Simulation summary

At the DFT-LDA level, Ta<sub>2</sub>FeCoCu<sub>4</sub> (Cmmm, no. 65) shows a calculated band gap of 0.00 eV.
According to HSE06 hybrid DFT, ordered Hg<sub>0.5</sub>Zn<sub>0.5</sub>Se (I-42d, no. 122) (on the lattice of CdZnSe2) has a calculated band gap of 0.96 eV.
At the BLYP level, Zr<sub>3</sub>Pt<sub>4</sub>P<sub>4</sub> (I-42m, no. 121) shows a calculated band gap of 0.70 eV.
According to mBEEF, FeCo<sub>2</sub>AlC (P4/mmm, no. 123) has a calculated band gap of 0.00 eV.
According to HSE06 hybrid DFT, GaGeP (P3m1, no. 156) has a calculated band gap of 1.43 eV.
According to HSE06 hybrid DFT, Pd<sub>5</sub>AlGe (P4/mmm, no. 123) has a calculated band gap of 0.00 eV.
At the HSE06 hybrid DFT level, Ge5SSe3Te (R3m) shows a calculated band gap of 0.53 eV.
At the HSE06 hybrid DFT level, ordered Sc<sub>2</sub>In<sub>0.5</sub>Al<sub>0.5</sub> (P-6m2, no. 187) shows a calculated band gap of 0.00 eV.